{"formula": "OH-terminated m-ZrO2(-111) (4.5 bridging OH nm⁻²)", "case": "O atom (bonded to H and C, and to Zr of the surface; donating an H bond to O) of intact adsorbed acetylacetone (enol), adsorbate coverage of 0.75 per nm²", "xc": "r2SCAN+rVV10", "remark": "at best metastable, as a reacted form is lower; a bond of the surface opens", "O-H bond distance [Å]": 1.03, "O-C bond distance [Å]": 1.36, "adsorbate–surface O–Zr bond length [Å]": 2.48, "hydrogen-bond distance from the donated H to the O acceptor [Å]": 1.50, "z coordinate relative to the highest non-hydrogen atom of the slab without adsorbate [Å]": 0.8}
{"formula": "reaction SiCl* + H* → HCl* + Si* on Mo/Si-terminated tetragonal MoSi2(110)", "xc": "harmonic transition-state theory on rev-vdW-DF2", "remark": "this method missed its lab check on barriers; only an estimate, as no saddle converged", "base-10 logarithm of the per-site forward rate constant in s⁻¹ at 200 °C and unit coverages": 0.3, "base-10 logarithm of the per-site forward rate constant in s⁻¹ at 300 °C and unit coverages": 2.5, "base-10 logarithm of the per-site forward rate constant in s⁻¹ at 400 °C and unit coverages": 4.1, "log10 of the reverse rate constant in s⁻¹ at 300 °C, per site at unit coverages": 9.5}
{"formula": "CuBr2", "sg": "C2/m", "xc": "r2SCAN+rVV10//rev-vdW-DF2", "remark": "not checked against measurements; has imaginary modes; open d shells are described poorly without a U", "ΔfG at T = 200 °C, harmonic, referenced to Cu(s) + Br2(g) at p(Br2) = 1 bar [eV/atom]": -0.394, "ΔfG at T = 300 °C, harmonic, referenced to Cu(s) + Br2(g) at p(Br2) = 1 bar [eV/atom]": -0.351, "ΔfG at T = 400 °C, harmonic, referenced to Cu(s) + Br2(g) at p(Br2) = 1 bar [eV/atom]": -0.308}
{"formula": "SiO2 on Si(001) under 1.5% biaxial tension", "case": "Si dangling bond (backed by three Si, a centre of the Pb family) (charge -1; 0.7 Å into the Si from the interface; nearest its centre are Si at 0.0 Å, Si at 2.3 Å and Si at 2.4 Å) in a stack", "xc": "PBEsol on HSE06 geometries", "remark": "atoms' shifts narrowly missed their lab check; one small model of the interface", "initial-state shift in the 2p binding energy of one silicon atom caused by the defect centered 3.6 Å away [eV]": -0.37, "initial-state shift in the 2p binding energy of one silicon atom caused by the defect centered 3.7 Å away [eV]": -0.37, "initial-state shift in the 2p binding energy of one silicon atom caused by the defect centered 3.9 Å away [eV]": -0.39, "initial-state shift in the 1s binding energy of one oxygen atom caused by the defect centered 4.0 Å away [eV]": -0.34, "initial-state shift in the 1s binding energy of one oxygen atom caused by the defect centered 4.1 Å away [eV]": -0.37, "change in Si 2p binding energy on introducing the defect (initial-state model, 3-atom average for the lower-valued of 2 kinds of site 4.1 Å from the defect centre) [eV]": -0.41}
{"formula": "isolated neutral Ar–Hg atom pair", "case": "classical trajectories on the repulsive branch of the lowest potential curve found, at the stated c.m. energy", "xc": "scalar-relativistic ωB97M-V", "remark": "not checked against measurements", "MTCS at 100 eV [Å²]": 4.60, "MTCS at 300 eV [Å²]": 2.79, "MTCS at 1000 eV [Å²]": 1.52, "MTCS at 3000 eV [Å²]": 0.783}
{"formula": "wurtzite AlN with 16.7% La on the cation sublattice", "case": "(0001) layer biaxially strained by -2%, one Al40La8N48 quasirandom cell, no configurational averaging", "xc": "r2SCAN", "remark": "not checked against measurements", "piezoelectrically stiffened longitudinal sound velocity along the c axis [km/s]": 8.94}
{"formula": "a single Mo adatom at a close-packed step, with Sn in every second site of its edge, of Mo(110)", "xc": "r2SCAN+rVV10", "remark": "this method missed its lab check on metal adatoms; the slab's magnetism may be an artefact; the added element's arrangement is assumed; one such structure, met by chance", "atomic adsorption energy with respect to the isolated atom, once incorporated into or reconstructing the surface [eV]": -5.623}
{"formula": "amorphous In-Zn mixed oxide with a molar In-to-Zn ratio of 1:2", "case": "In atom (bonded to 6 O; 2.55 Å from the defect) at interstitial H (charge -1; as a hydroxyl; nearest metals Zn at 2.4 Å, Zn at 2.5 Å, In at 2.6 Å, In at 2.6 Å and In at 2.8 Å)", "xc": "HSE06 on r2SCAN geometries", "remark": "such values missed their lab check, which had only other elements; a learned potential made the glass; it may ionize in a larger cell; metals trap two of the electrons, and in HSE06 such forms are almost never as stable as charge +1; includes a lasting rearrangement of the glass", "indium-115 quadrupolar coupling C_Q [MHz]": -146}
{"formula": "P42/nmc tetragonal Hf0.5Zr0.5O2, Ca on 3.12% of cation sites, compensating O vacancies on 1.56% of O sites", "case": "Zr16Hf15CaO63 SQS supercell, one configuration, matched to the polar phase's (001) plane at -1% biaxial strain, own lowest-energy orientation", "xc": "r2SCAN+rVV10", "average Bader charge of Ca [e]": 1.58, "average Bader charge of Hf [e]": 2.73, "average Bader charge of Zr [e]": 2.70, "average Bader charge of O [e]": -1.36}
{"formula": "gas-phase dissociation Mo(allyl)2 → Mo(allyl) + allyl", "xc": "B2GP-PLYP-D3(BJ)//ωB97X-D3(BJ)", "remark": "not checked against measurements; a ground state's spin is unsure", "bond dissociation energy at 0 K [eV]": 3.34}
{"formula": "Ru thermal ALD on Ru(10-15) with Ru(acac)3 as precursor, O2 as first co-reactant and H2 as second co-reactant", "case": "doses: 10 Pa for 2 s then 100 Pa for 10 s then 100 Pa for 10 s, with 5 s purges, acac: acetylacetonate", "xc": "a mean-field microkinetic model on optB88-vdW//rev-vdW-DF2 (worse than guessing on published processes)", "remark": "this model missed its lab check; every site acts as a step edge in the model; the precursor already loosens a ligand as it lands; the model has no sink for the precursor's carbon, so any that stays limits growth", "lower limit of the ALD temperature window (scanned from 50 to 400 °C) [°C]": 175}
{"formula": "cobalt at the Σ5 [001](210) symmetrical tilt grain boundary in fcc rhodium", "case": "1.24 solutes per nm² of boundary", "xc": "r2SCAN", "remark": "this method missed its lab check", "ΔE_seg of the lowest-energy segregation site vs. the most stable bulk Rh site (negative = favourable) [eV]": -0.26}
{"formula": "amorphous hydrogenated carbon (a-C:H) containing 36 at.% hydrogen (C96H54 model)", "case": "one HCl molecule, deepest energy well in a single cell, centered 2.72 Å from the closest atom of the undisturbed matrix, with a closest H–H contact of 2.26 Å", "xc": "r2SCAN on r2SCAN+rVV10 geometries", "remark": "not checked against measurements; the glass is a bond-switching model; for the intact gas, which may also react with the glass", "E_sol (vs. free gas, < 0 if bound) [eV]": -0.19}
{"formula": "La on Hf's site in a stack of amorphous HfO2 between Pt(111) electrodes", "case": "2.6 Å from the electrode's outer plane at interface 1, at a site bonded to 6 O, 9.9×10¹³ per cm²", "xc": "LAK", "remark": "one site in one model; includes another atom's leaving its site; includes a wider rearrangement of the stack; run without spin; not checked against measurements", "defect formation energy with EF fixed at the electrode's Fermi level and bulk dhcp La and hcp Hf as reservoirs [eV]": 2.01}
{"formula": "amorphous In-Ga mixed oxide with a molar In-to-Ga ratio of 1:1", "case": "O atom (bonded to 1 In and 2 Ga; 2.82 Å from the defect) at interstitial H (charge -1; as a hydroxyl; nearest metals Ga at 2.4 Å, Ga at 2.5 Å, In at 2.7 Å, In at 2.7 Å and Ga at 2.7 Å)", "xc": "r2SCAN", "remark": "such values missed their lab check; a learned potential made the glass; metals trap two of the electrons, and in HSE06 such forms are almost never as stable as charge +1; includes a lasting rearrangement of the glass", "¹⁷O C_Q [MHz]": 5.42, "quadrupolar asymmetry": 0.15}
{"formula": "Mg_Al at the 180° (21-30) domain wall in wurtzite AlN", "case": "IDB* with kinks every 2½ cells, wall stepping by motion of these kinks, +2% biaxial strain perpendicular to the polar axis, charge state -1, one defect per 82 Å² of wall area", "xc": "r2SCAN+rVV10", "remark": "not checked against measurements", "activation energy for motion of an equal area of pristine domain wall [eV]": 0.835}
{"formula": "Ag(111) under 1.5% of biaxial compression", "xc": "r2SCAN+rVV10", "work function [eV]": 4.55}
{"formula": "hydroxylated α-Al2O3(0001) slab with 15.3 bridging OH per nm² of surface", "case": "ordered monolayer of the silanetriol C8H20O3Si (O-H* + R-Si(OH)3 → O-Si(OH)2R* + H2O, R = octyl), packing density 5.11 molecules/nm², 1 per supercell", "xc": "rev-vdW-DF2", "remark": "the silanes aren't cross-linked", "number of gauche dihedrals in the tail chains [per cell]": 0, "average number of bonds to the surface [per molecule]": 1, "bond length between the molecule's anchoring Si atom and the substrate O [Å]": 1.66}
{"formula": "a Si dangling bond (backed by three Si) near the interface of HfSiO4 on Si(001)", "case": "0.5 Å into the Si from interface 2, the lower (001) face of Si against HfSiO4, total charge +1, reaction: Si-H + H on an anion → bare Si + H2", "xc": "r2SCAN", "remark": "one path at one site in one model; the H2 is bound to the site; the end is hardly a minimum; the same calculation in HSE06 missed its lab check", "energy of the final configuration relative to an isolated uncharged dangling bond, H2 in vacuum and a hole at the valence-band maximum of silicon [eV]": 0.10}
{"formula": "alpha-As2Te3", "case": "substitutional silicon on the arsenic site, at the 4i position with 6 Te nearest neighbours at 2.87 Å on average", "xc": "DD-RSH-CAM", "remark": "this method missed its lab check", "highest thermodynamically stable charge state [e]": 1, "lower end of the stable charge-state range [e]": -1}
{"formula": "HfZrO4", "sg": "P-1, No. 2", "case": "substitutional lead on the hafnium site, ordered phase of the alloy", "xc": "HSE06", "remark": "this charge state isn't settled", "minimum Pb–O interatomic distance in charge state +2 [Å]": 2.07, "Pb displacement from the ideal lattice site, charge state +2 [Å]": 0.15, "minimum Pb–O interatomic distance in charge state 0 [Å]": 2.10, "Pb displacement from the ideal lattice site, charge state 0 [Å]": 0.04, "minimum Pb–O interatomic distance in charge state -2 [Å]": 2.24, "Pb displacement from the ideal lattice site, charge state -2 [Å]": 0.11}
{"formula": "beta-Si3N4", "sg": "P63/m", "case": "S on N's site, on the 2c site with 3 Si neighbours at a mean 1.73 Å", "xc": "HSE06", "minimum S–Si interatomic distance in charge state +1 [Å]": 2.10, "S displacement from the ideal lattice site, charge state +1 [Å]": 0.01, "minimum S–Si interatomic distance in charge state -1 [Å]": 2.04, "S displacement from the ideal lattice site, charge state -1 [Å]": 0.24}
{"formula": "gas-phase reaction Ga(OEt)3 → Ga(OH)(OEt)2 + C2H4", "xc": "r2SCAN-D4//PBE0-D3(BJ)", "remark": "not checked against measurements", "enthalpy change of the reaction at 298 K [kJ/mol]": 59.6}
{"formula": "oxygen interstitial defect in amorphous In-Ga-Zn oxide of metal composition In:Ga:Zn = 3:2:1", "case": "at a site where it rests at charge 0 as a peroxide ion, with O bonded to In at 2.13 Å, In at 2.27 Å, and O bonded to In at 2.23 Å, In at 2.25 Å, In at 2.34 Å, Fermi level at the conduction band minimum, against ½O2", "xc": "HISS", "remark": "a learned potential made the glass; not checked against measurements, and a related check on crystals missed; a single hole may be bound too weakly; one site in one model", "E_form, charge state -1 [eV]": 0.07}